Calculated properties

As dangling bond (backed by one As, one Ga and one In) with added F near the interface of Al2O3 on As-terminated In0.5Ga0.5As(001), 0.9 Å into the In0.5Ga0.5As from interface 1, the upper As-terminated (001) face of In0.5Ga0.5As against Al2O3 | DFT (r2SCAN) (remark: one site in one model; a lower structure may be missing; the passivant doesn't stay bonded at the defect; the defect moves or rebonds away from this site; the same calculation in HSE06 missed its lab check) | -1/-2 CTL relative to the In$_{0.5}$Ga$_{0.5}$As VBM: 0.13 eV